Calculated properties

Q: What does DFT-r2SCAN give for tetragonal As3 Pd4 Sr2 [I-4m2, no. 119]?
A: The bulk elastic modulus is 92 GPa.

Task: estimate the DFT-r2SCAN result for orthorhombic C3 Hf1 Zr2 [Immm, no. 71].
Answer: mean linear thermal expansion coefficient at 300 K within the full quasi-harmonic approximation (r2SCAN) 6.0 10⁻⁶/K and fraction of the positive contribution to thermal expansion canceled by modes with negative Grüneisen parameters at 300 K (r2SCAN) 0.00 %

Q: What does r2SCAN+U give for monoclinic Ca1 Ge2 Ni1 O6 [C2/c, no. 15]?
A: The atomic volume is 11.8 Å^3/atom.

Q: What does HSE06 with spin-orbit coupling, on the junction's k-mesh give for trigonal Al1 P1 Si1 [P3m1, no. 156] (donors: 5, acceptors: 5, bias: 0.3)?
A: The theoretical energy gap Eg of the crystal forming the junction (spin-orbit interaction included) is 1.62 eV.

Task: estimate the r2SCAN+U result for monoclinic Al1 Cr1 O8 W2 [Cm, no. 8].
Answer: bulk elastic modulus 234 GPa

Task: estimate the DFT-r2SCAN result for Mg4Ag2In5 [P2/m].
Answer: net spin moment 0.00 Bohr magnetons per atom

Task: estimate the strained cells' stresses (r2SCAN+rVV10) result for monoclinic ordered InSe₀.₇₅S₀.₂₅ [Cm, no. 8] (temperature: 300, bands: hse06, carriers: electrons, doping: 19).
Answer: longitudinal modulus used as AMSET input 49 GPa

Task: estimate the TASK result for monoclinic Cd2 Hg1 Te3 [Cc, no. 9].
Answer: theoretical min. direct gap minus Eg (TASK mGGA) 0.00 eV

When Ag2 Hg1 I2 S1 (orthorhombic) is measured, the density is 6.35 g/cm³ (X-ray density).
Task: estimate the DFT-r2SCAN result for orthorhombic Ag2 Hg1 I2 S1 [Cmc2₁, no. 36].
Answer: mass density 6.12 g cm⁻³, energy relative to competing phases -1 meV per atom and atomisation energy per atom 2.24 eV atom⁻¹

Q: What does DFT-r2SCAN give for a (112)-oriented tetragonal Ba1 In1 Pd2 Sn1 surface [P4/nmm, no. 129]?
A: The γ_surf is 0.76 J/m².

Q: What does r2SCAN+rVV10 give for the (100) surface of Cu2HgSiTe2Se2 [Fmm2]?
A: The γ_surf is 0.58 J/m².

Task: estimate the Boltzmann equation in r2SCAN+rVV10, with S's mass set to 79 result for CdGaSbS [Pmn21] (temperature: 300, mass of: S, mass: 79.0).
Answer: coherence fraction κC/(κP + κC) at 300 K from r2SCAN BTE calculations with one element's mass modified 0.86 %, relative weight of four-phonon processes in the scattering of heat-conducting phonons at 300 K after changing the mass of one atomic species (r2SCAN Boltzmann transport) 16.3 %, mean free path Λ50 at which the normalized cumulative κ_lat reaches 0.5 (r²SCAN BTE, one element's mass modified, T = 300 K) 187.0 nm, κph,a (300 K, r2SCAN BTE, modified mass for one atomic species) 9.01 W m⁻¹ K⁻¹, κl,b (300 K, BTE, r2SCAN, mass substitution on one element) 6.64 W m⁻¹ K⁻¹ and lattice thermal conductivity along the c axis at 300 K (BTE, r2SCAN, one element's mass modified) 7.90 W m⁻¹ K⁻¹

Q: What does DFT-r2SCAN give for the (101) surface of FeIn3 [P42/mnm]?
A: The γ_surf is 0.73 J/m².

Task: estimate the r2SCAN+U result for hexagonal Ge2 K1 O9 V3 [P6₃/mmc, no. 194].
Answer: atomic volume 13.7 Å^3/atom

Task: estimate the DFT-HSE06 result for tetragonal Ba2 Ca1 O6 W1 [I4/m, no. 87] (temperature: 300).
Answer: maximum directional lattice thermal conductivity κ_lat at T = 300 K (BTE with HSE06 force constants) 1.43 W m⁻¹ K⁻¹, HSE06-BTE average κ_lat at 300 K with no isotope scattering 1.38 W m⁻¹ K⁻¹, τ_4ph⁻¹/τ_tot⁻¹ for heat-carrying phonons at T = 300 K (HSE06, Boltzmann equation) 28.0 %, phonon MFP at 50% of cumulative κL at 300 K from the HSE06 Boltzmann transport equation 1.6 nm, a-axis lattice thermal conductivity at 300 K (BTE, HSE06) 1.35 W m⁻¹ K⁻¹ and κ_lat along the b axis at 300 K from the phonon Boltzmann equation in HSE06 1.35 W m⁻¹ K⁻¹

Task: estimate the Boltzmann equation in r2SCAN result for orthorhombic Ge1 O4 Ti1 [Cmmm, no. 65].
Answer: off-diagonal fraction κOD/κL at 300 K (BTE, r2SCAN) 2.54 %, ratio of maximum to minimum directional lattice thermal conductivity at 300 K from the Boltzmann transport equation with the r2SCAN functional 2.14, lattice thermal conductivity along the least conductive direction at 300 K (BTE, r2SCAN) 12.87 W m⁻¹ K⁻¹, mean fractional phonon linewidth ⟨Γ/ω⟩ at T = 300 K from r²SCAN 2.3 % and mean phonon thermal conductivity at 300 K calculated with the r2SCAN functional 19.0 W m⁻¹ K⁻¹

Task: estimate the AMSET without the carriers' screening of phonons (r2SCAN's bands fitted to HSE06's, with spin-orbit coupling) result for monoclinic Cd1 Te3 Zn2 [Cc, no. 9].
Answer: POP share of the total hole scattering rate at 900 K (pure crystal) 91 %, AMSET peak σS² along the most favorable axis divided by σS² along the least favorable axis at equal p-type doping and 900 K 1.1, peak thermoelectric power factor (PF) for holes along the most favorable axis calculated with AMSET at 900 K 16.4 μW/(cm K²), AMSET electrical conductivity at 900 K for a hole concentration of 10¹⁹ cm⁻³ 29 S/cm and AMSET carrier mobility at a p-type doping level of 10¹⁹ cm⁻³ and T = 900 K 18 cm² V⁻¹ s⁻¹

Q: What does r2SCAN+rVV10 give for La2Sn3Bi3 [Pmmm]?
A: The shear modulus is 17 GPa and the elastic modulus (E) is 46 GPa.

Q: What does HSEsol give for Aurivillius-phase BaBi₂Nb₂O₉?
A: The net spin moment is 0.00 Bohr magnetons per atom.

Q: What does r2SCAN+rVV10 give for orthorhombic Ge3 Pt2 [Pnma, no. 62]?
A: The theoretical VBM–CBM gap is 0.00 eV.

In experiments on BeO (P63mc), the formation enthalpy is -143.1 kcal/mol (298 K).
Q: What does DFT-r2SCAN give for bromellite (BeO)?
A: The E_form is -2.97 eV atom⁻¹.

Q: What does DFT-r2SCAN give for cubic Rh7 Ru1 [Fm-3m, no. 225]?
A: The atomic volume is 13.7 Å^3/atom.

When Hf (P63/mmc) is measured, the bulk modulus is 109 GPa (300 K).
Task: estimate the DFT-r2SCAN result for hcp Hf.
Answer: bulk elastic modulus 111 GPa

Task: estimate the r2SCAN+rVV10 with the gap of HSE06, with independent particles result for trigonal Ge1 S7 Sb4 [P-3m1, no. 164] (gap: HSE06, wavelength: 193, period: 100, width: 30, height: 150).
Answer: n_film(193 nm) 1.09 and film extinction coefficient at 193 nm 1.76